Within r2SCAN with HSE06 band edges, interstitial H in KGeO(PO4) (Pna21) is found to have an unpaired electron number in the q = +1 state of 0.00, an unpaired electron number in the q = 0 state of 1 and an unpaired electron number in the q = -1 state of 0.00.
Within r2SCAN with HSE06 band edges, a Sb-site vacancy in β-antimony dioxide (site 4e at 0 0.21 0.25) is found to have an unpaired electron number in the q = -2 state of 1 and an unpaired electron number in the q = -3 state of 0.00.
Li at the Mg position in perovskite potassium trifluoromagnesate (Pm$\bar{3}$m) was studied in r2SCAN with HSE06 band edges (remark: further charges may be stable), where its unpaired electron number in the q = 0 state equals 1 and its unpaired electron number in the q = -1 state equals 0.00.
Sn at the In position in InBiBa$_2$Se$_5$ (Cmc2$_1$) was studied in r2SCAN+rVV10 with HSE06 band edges, where its unpaired electron number in the q = +1 state equals 0.00, its unpaired electron number in the q = 0 state equals 1 and its unpaired electron number in the q = -1 state equals 0.00.
Within r2SCAN with HSE06 band edges, Li at the Ca position in calcium monoaluminate-II (site 4e at 0.47 0.24 0.15) is found to have an unpaired electron number in the q = 0 state of 1 and an unpaired electron number in the q = -1 state of 0.00.
Sc on Mg's site in MgAl2SiN4 (I-42m) was studied in r2SCAN with HSE06 band edges (remark: further charges may be stable), where its unpaired electron number in the q = +1 state equals 0.00 and its unpaired electron number in the q = 0 state equals 1.
A H interstitial in TaI$_2$Cl$_2$ (Immm) was studied in r2SCAN+rVV10 with HSE06 band edges, where its unpaired electron number in the q = +1 state equals 0.00 and its unpaired electron number in the q = 0 state equals 1.
Cr at the Cd position in Sn$_2$CdCaSe$_4$ (P2/m) was studied in r2SCAN+rVV10 with HSE06 band edges (remark: further charges may be stable), where its unpaired electron number in the q = +1 state equals 3.
Within r2SCAN with HSE06 band edges, N on O's site in GaAlO3 (Pna21) (site 4a at 0.02 0.68 0.06) is found to have an unpaired electron number in the q = +1 state of 2, an unpaired electron number in the q = 0 state of 1 and an unpaired electron number in the q = -1 state of 0.00.
Si at the Al position in double perovskite strontium aluminum niobate was studied in r2SCAN with HSE06 band edges (remark: further charges may be stable), where its unpaired electron number in the q = +1 state equals 0.00 and its unpaired electron number in the q = 0 state equals 1.
Within r2SCAN with HSE06 band edges, F at the O position in lanthanum calcium oxoborate (Cm) (site 2a at 0.17 0 0.08) is found to have an unpaired electron number in the q = +1 state of 0.00, an unpaired electron number in the q = 0 state of 1 and an unpaired electron number in the q = -1 state of 0.00.
Interstitial Pt in SnPt$_2$S$_6$ (C2/m) was studied in r2SCAN+rVV10 with HSE06 band edges, where its unpaired electron number in the q = +2 state equals 0.00, its unpaired electron number in the q = +1 state equals 1 and its unpaired electron number in the q = 0 state equals 0.00.
Within r2SCAN+rVV10 with HSE06 band edges, N at the Se position in ordered MgTe$_{0.5}$Se$_{0.5}$ (I$\bar{4}$2d) (remark: further charges may be stable) is found to have an unpaired electron number in the q = 0 state of 1 and an unpaired electron number in the q = -1 state of 0.00.
Co at the In position in bixbyite diindium trioxide (site 8a at 0 0 0) was studied in r2SCAN with HSE06 band edges (remark: further charges may be stable), where its unpaired electron number in the q = +2 state equals 2, its unpaired electron number in the q = +1 state equals 1 and its unpaired electron number in the q = 0 state equals 0.00.
Interstitial Mg in MgCaSe$_2$ (R$\bar{3}$m) was studied in r2SCAN with HSE06 band edges (remark: further charges may be stable), where its unpaired electron number in the q = +2 state equals 0.00, its unpaired electron number in the q = +1 state equals 1 and its unpaired electron number in the q = 0 state equals 0.00.
Within r2SCAN with HSE06 band edges, N vacancy in ScAlN2 (Pmc21) (site 2a at 0 0.18 0.56) is found to have an unpaired electron number in the q = +3 state of 0.00, an unpaired electron number in the q = +2 state of 1, an unpaired electron number in the q = +1 state of 0.00, an unpaired electron number in the q = 0 state of 1, an unpaired electron number in the q = -1 state of 0.00 and an unpaired electron number in the q = -2 state of 1.
A Ge-site vacancy in ordered MgSn$_{0.5}$Ge$_{0.5}$N$_2$ (Pmn2$_1$) was studied in r2SCAN with HSE06 band edges, where its unpaired electron number in the q = +4 state equals 0.00, its unpaired electron number in the q = +3 state equals 1, its unpaired electron number in the q = +2 state equals 0.00, its unpaired electron number in the q = +1 state equals 1 and its unpaired electron number in the q = 0 state equals 0.00.
F at the O position in Cd$_2$K$_3$SbO$_6$ (C2/m) (site 4i at 0.27 0 0.69) was studied in r2SCAN with HSE06 band edges (remark: further charges may be stable), where its unpaired electron number in the q = +1 state equals 0.00 and its unpaired electron number in the q = 0 state equals 1.
Interstitial Se in ordered ZnSe$_{0.25}$S$_{0.75}$ (R3m) was studied in r2SCAN with HSE06 band edges, where its unpaired electron number in the q = +2 state equals 0.00, its unpaired electron number in the q = +1 state equals 1 and its unpaired electron number in the q = 0 state equals 0.00.
Interstitial O in ordered Mg$_{0.75}$Zn$_{0.25}$O (Pmmm) was studied in r2SCAN with HSE06 band edges, where its unpaired electron number in the q = 0 state equals 0.00, its unpaired electron number in the q = -1 state equals 1 and its unpaired electron number in the q = -2 state equals 0.00.
Ga at the Sn position in cassiterite (tin(IV) oxide) was studied in r2SCAN with HSE06 band edges (remark: further charges may be stable), where its unpaired electron number in the q = 0 state equals 1 and its unpaired electron number in the q = -1 state equals 0.00.
Within r2SCAN+rVV10 with HSE06 band edges, F at the O position in C$_2$H$_{10}$As$_2$N$_2$O$_4$ (C2/c) (site 8f at 0.16 0.5 0.52) is found to have an unpaired electron number in the q = +1 state of 0.00, an unpaired electron number in the q = 0 state of 1 and an unpaired electron number in the q = -1 state of 0.00.
Interstitial Lu in Ti$_4$Lu$_2$O$_{11}$ (C2/c) was studied in r2SCAN with HSE06 band edges (remark: further charges may be stable), where its unpaired electron number in the q = +3 state equals 0.00 and its unpaired electron number in the q = +2 state equals 1.
C at the O position in tetragonal barium dioxide (I4/mmm) was studied in r2SCAN with HSE06 band edges, where its unpaired electron number in the q = +1 state equals 1, its unpaired electron number in the q = 0 state equals 0.00 and its unpaired electron number in the q = -1 state equals 1.